Calculated properties

compound  symmetry  functional  lattice parameter a [Å]  unit-cell parameter b [Å]  unit-cell parameter c [Å]
ordered CdS0.6Se0.4  Cm  r²SCAN  7.315  21.16  4.226